DFT results

formula & system & theory & remark & result \\
\hline
monoclinic gallium oxide & complex of a vacant Ga site and a S atom occupying an O lattice site, on the Ga site with 4 O neighbours at a mean 1.84 Å and the O site with 3 Ga neighbours at a mean 1.87 Å, net spin 1 μB at charge +2 and 0 μB at charge +1, in a metastable form at charge +1 & HSE & it has rearranged away from the named sites; one charge is never the lowest (negative U); the same atoms are lower as another defect; such values missed their lab check & structural relaxation energy of the q = +2 state from the atomic positions of the q = +1 state 1.57 eV; Huang–Rhys factor in charge state +2, starting from the geometry of charge state +1 58; effective harmonic phonon energy of the q = +2 potential energy curve in the +2/+1 configuration coordinate diagram 23 meV; structural relaxation energy of the q = +1 state from the atomic positions of the q = +2 state 1.40 eV; Huang–Rhys factor in charge state +1, starting from the geometry of charge state +2 43; effective harmonic phonon energy of the q = +1 potential energy curve in the +2/+1 configuration coordinate diagram 28 meV \\
amorphous indium-gallium oxide (1:2 In:Ga) & Ga atom (bonded to 4 O; 3.63 Å from the defect) at an O vacancy (charge 0; the missing O was bonded to 2 Ga; nearest metals Ga at 1.6 Å, Ga at 1.7 Å, Ga at 2.6 Å, In at 3.3 Å and In at 3.5 Å) & r²SCAN & not checked against measurements; a learned potential made the glass; with the core hole its sign may differ & Ga 1s binding energy shift in the initial-state approximation, relative to the Ga mean in the pristine film 0.47 eV; initial-state contribution to the Ga 1s binding energy shift, referenced to the same atom with no defect present 0.12 eV \\
pyridine adsorbed on β-Si3N4(0001) with 6.0 Cl and 6.0 NH per nm² & coverage 0.67 per nm², intact & r²SCAN+rVV10 & - & deformation energy of the surface 0.00 eV; molecular deformation energy on adsorption 0.00 eV; adsorbate-slab interaction energy, excluding deformation energies -0.33 eV; non-local dispersion part of the adsorption energy -0.22 eV \\
Sn impurity at the Σ9 (114)[1-10] symmetric tilt grain boundary in face-centered cubic Rh & one solute atom per 1.23 nm² & RPBE & only its sign in r2SCAN was checked against measurements; the fracture surfaces are metastable & Rice-Wang strengthening energy per solute atom (positive = strengthening, negative = embrittling), solute in its most stable site on either fracture surface -1.05 eV \\